Simulation summary

compound; space group; functional; result
Ca2 Ni1 O6 W1; P2_1/c, No. 14; r²SCAN+U; ΔEf -2.63 eV/atom
Hg1 O1 Sc3; Pm-3m, No. 221; DFT (r2SCAN); computed band gap 0.00 eV